According to DD-PBE0, (O2)_i in amorphous In–Ga–Zn–O (In:Ga:Zn = 5:1:3) (remark: a learned potential made the glass; not checked against measurements, and a related check on crystals missed; the sites that gave a value needn't be typical) has a standard deviation over sites beside voids of the effective correlation energy U of 0.24 eV.
According to DD-PBE0, (O2)_i in amorphous In–Ga–Zn–O (In:Ga:Zn = 1:1:4) (remark: a learned potential made the glass; not checked against measurements, and a related check on crystals missed) has a standard deviation over sites beside voids of the effective correlation energy U of 0.34 eV.
At the hybrid DFT (HSE06) level, an interstitial O2 molecule in amorphous In-Zn oxide (In:Zn = 5:1) (remark: a learned potential made the glass; not checked against measurements, and a related check on crystals missed) shows a standard deviation over sites beside voids of the effective correlation energy U of 0.39 eV.
At the HSE06 (relaxed in HSE06) level, the interstitial O2 molecule in InGaZnO4 (amorphous, 270 K/ps cooling) (remark: a learned potential made the glass; not checked against measurements, and a related check on crystals missed) shows a standard deviation over sites beside voids of the effective correlation energy U of 0.38 eV.
According to DD-PBE0, an interstitial O2 molecule in amorphous In-Ga-Zn oxide (In:Ga:Zn = 4:2:3) (remark: a learned potential made the glass; not checked against measurements, and a related check on crystals missed) has a standard deviation over sites beside voids of the effective correlation energy U of 0.19 eV.
At the HISS level, an interstitial O2 molecule in amorphous In-Ga-Zn oxide (In:Ga:Zn = 4:1:1) (remark: a learned potential made the glass; not checked against measurements, and a related check on crystals missed) shows a standard deviation over sites beside voids of the effective correlation energy U of 0.39 eV.